Within ωB97M-V/SMD//B3LYP-D4, the In–O scission reaction between HCl and a water-solvated indium silicate cluster (In(OH)2(H2O)-OSi(OH)3) (route starting with metal binding of the new group, in 1 M pre-associated etchant with 3 extra explicit solvent waters) (remark: this method missed its lab check; includes the metal's uptake of water; the metal may hold too few waters; forms with a further bridge, which can be much lower, were left out) is found to have a free energy of the pre-reaction complex with respect to the isolated reactants at 25 °C of -81.0 kJ mol⁻¹, a first transition-state free energy referenced to the reactants at infinite separation (indium–chlorine bond formation, 25 °C) of -63.3 kJ mol⁻¹, a free-energy difference at 25 °C (first intermediate, with the bond intact and a non-water entering group attached to the metal, minus separated reactants) of -93.1 kJ mol⁻¹, a Gibbs free energy of TS2 (2 H transfers) relative to the separated reactants at 25 °C of -65.1 kJ mol⁻¹, a Gibbs free energy change at 25 °C from the separated reactants to the second intermediate, with the bond intact and a new non-water ligand on the metal center of -78.0 kJ mol⁻¹ and a G(TS3, In-O breaking) − ΣG(isolated reactants) at 25 °C of -61.6 kJ mol⁻¹.
Within ωB97M-V/SMD//B3LYP-D4, the splitting of the silicon–hydrogen bond of SiH(GeH3)(OH)–H (a cluster mimicking SiGe) by the OH⁻ anion in water (3 additional explicit H₂O, etchant at 1 mol L⁻¹, associative reaction path) (remark: this method missed its lab check) is found to have a free energy of the pre-reaction complex with respect to the isolated reactants at 25 °C of -13.8 kJ mol⁻¹, a first transition-state free energy referenced to the reactants at infinite separation (silicon–oxygen bond formation, 25 °C) of 42.2 kJ mol⁻¹, a ΔG for forming the first intermediate, an adduct, from the separate reactants at 25 °C of 1.7 kJ mol⁻¹, a Gibbs free energy of TS2 (Si–H bond cleavage) relative to the separated reactants at 25 °C of 41.3 kJ mol⁻¹, a Gibbs free energy change at 25 °C from the separated reactants to the second intermediate, with the bond broken and a new group bonded to the central atom of 15.4 kJ mol⁻¹ and a TS3 free energy referenced to the free reactants (H transfer, 25 °C) of 20.7 kJ mol⁻¹.
Within LC-ωPBE-D3(BJ)/SMD//B3LYP-D4, the aqueous cleavage of the Si-Ge bond of Si(OH)F2-GeH3 (a cluster model of SiGe) by water (3 further explicit waters, in pure water, associative path) (remark: this method missed its lab check) is found to have a free energy of the pre-reaction complex with respect to the isolated reactants at 25 °C of 13.0 kJ mol⁻¹, a Gibbs free energy of the first transition state (Si-O bond formation and 2 H transfers) relative to the separated reactants at 25 °C of 47.4 kJ mol⁻¹, a ΔG for forming the first intermediate, an adduct, from the separate reactants at 25 °C of 32.5 kJ mol⁻¹, a Gibbs free energy of TS2 (Si–Ge bond cleavage) relative to the separated reactants at 25 °C of 87.7 kJ mol⁻¹, a Gibbs free energy change at 25 °C from the separated reactants to the second intermediate, with the bond broken and a new group bonded to the central atom of 69.9 kJ mol⁻¹ and a free energy of the product complex with respect to the isolated reactants at 25 °C of -83.8 kJ mol⁻¹.
the aqueous cleavage of the Si-Si bond of SiH2-SiH2 in the ring SiH2(SiH2)5 (a cluster model of amorphous silicon) by HF (3 additional explicit H₂O, etchant at 1 mol L⁻¹, associative reaction path) was studied in LC-ωPBE-D3(BJ)/SMD//B3LYP-D4 (remark: this method missed its lab check), where its free energy of the pre-reaction complex with respect to the isolated reactants at 25 °C equals 25.4 kJ mol⁻¹, its ΔG(separated reactants → intermediate adduct) at 25 °C equals 86.1 kJ mol⁻¹, its ΔG(TS2) vs. separated reactants (Si-Si breaks, H transfer, 25 °C) equals 114.5 kJ mol⁻¹ and its free energy of the product complex with respect to the isolated reactants at 25 °C equals -31.6 kJ mol⁻¹.
In–P bond cleavage in In(OH)2(H2O)-PH2 (a cluster model of InP) by OH⁻ in aqueous solution (no additional explicit waters, 1 M etchant, hydrolysis path) was studied in ωB97M-V/C-PCM//B3LYP-D4 (remark: this method missed its lab check; includes the metal's uptake of water; the metal may hold too few waters; with so few waters the separated reactants lie too high, so the etchant seems too reactive), where its free energy of the pre-reaction complex with respect to the isolated reactants at 25 °C equals -115.5 kJ mol⁻¹, its ΔG‡ of the first step (concerted In–O formation and In–P cleavage) measured from the separated reactants at 25 °C equals -4.9 kJ mol⁻¹, its Gibbs energy of the intermediate with respect to the separated reactants at 25 °C, broken-bond species with no new non-water group on the metal equals -9.3 kJ mol⁻¹ and its free energy of the product complex with respect to the isolated reactants at 25 °C equals -79.2 kJ mol⁻¹.
aqueous-phase scission of the silicon–oxygen bond in Si(OSiH3)F2-OSiH3 (a molecular model for SiO2) by the F⁻ ion (1 extra explicit H2O, 1 M etchant, associative mechanism) was studied in r²SCAN-D4/SMD//B3LYP-D4 (remark: this method missed its lab check; with so few waters the separated reactants lie too high, so the etchant seems too reactive), where its free energy of the pre-reaction complex with respect to the isolated reactants at 25 °C equals 24.4 kJ mol⁻¹, its first transition-state free energy referenced to the reactants at infinite separation (silicon–fluorine bond formation, 25 °C) equals 30.1 kJ mol⁻¹, its ΔG for forming the first intermediate, an adduct, from the separate reactants at 25 °C equals -54.9 kJ mol⁻¹, its free energy of intermediate 2 (an adduct) with respect to the isolated reactants at 25 °C equals -26.4 kJ mol⁻¹, its Gibbs energy ΔG at 25 °C of transition state 3 (silicon–oxygen bond cleavage accompanied by hydrogen transfer) referenced to infinitely separated reactants equals 22.9 kJ mol⁻¹ and its free energy of the product complex with respect to the isolated reactants at 25 °C equals -47.5 kJ mol⁻¹.
Within LC-ωPBE-D3(BJ)/SMD//B3LYP-D4, H3PO4-assisted hydrolysis of the Si–O bond in Si(OH)2F-OH in water (3 additional explicit H₂O, etchant at 1 mol L⁻¹, associative reaction path) (remark: this method missed its lab check) is found to have a free energy of the pre-reaction complex with respect to the isolated reactants at 25 °C of 16.8 kJ mol⁻¹, a first transition-state free energy referenced to the reactants at infinite separation (silicon–oxygen bond formation, 25 °C) of 36.8 kJ mol⁻¹, a ΔG for forming the first intermediate, an adduct, from the separate reactants at 25 °C of 31.5 kJ mol⁻¹, a free energy of intermediate 2 (an adduct) with respect to the isolated reactants at 25 °C of 46.6 kJ mol⁻¹, a TS3 free energy referenced to the free reactants (H transfer, 25 °C) of 51.2 kJ mol⁻¹ and a Gibbs free energy change for forming the third intermediate (adduct) from the isolated reactants at 25 °C of 34.3 kJ mol⁻¹.
the aqueous cleavage of the Si-N bond of Si(CH3)(OH)2-NHSiH3 (a cluster model of SiCN) by OH⁻ with N(CH3)4⁺ (3 further explicit waters, etchant at 1 mol/L, its parts already together, associative path) was studied in LC-ωPBE-D3(BJ)/SMD//B3LYP-D4 (remark: this method missed its lab check), where its free energy of the pre-reaction complex with respect to the isolated reactants at 25 °C equals -6.9 kJ mol⁻¹, its ΔG at 25 °C from the separated reactants to the first transition state (Si–O bond formation with hydrogen transfer) equals 54.4 kJ mol⁻¹, its ΔG(separated reactants → intermediate adduct) at 25 °C equals 25.0 kJ mol⁻¹, its ΔG(TS2, Si–N cleavage + H transfer) vs. separated reactants at 25 °C equals 65.8 kJ mol⁻¹ and its free energy of the product complex with respect to the isolated reactants at 25 °C equals -39.5 kJ mol⁻¹.